Calculated properties

With r²SCAN, we obtain for an O atom (bonded to 3 Ga; 3.05 Å from the defect) at an O vacancy with one H 2.6 Å away (charge -1; as H on metal; the missing O was bonded to 2 In and 1 Ga; the metals nearest to the vacant site are Ga at 1.6 Å, In at 1.9 Å, In at 2.0 Å, Ga at 3.6 Å and In at 3.7 Å) in amorphous In-Ga oxide (In:Ga = 1:1) (remark: such values missed their lab check; a learned potential made the glass; metals trap two of the electrons, and in HSE06 such forms are almost never as stable as charge +1) an oxygen-17 quadrupolar coupling C_Q of 6.51 MHz and an asymmetry parameter of the nuclear quadrupole interaction of 0.38.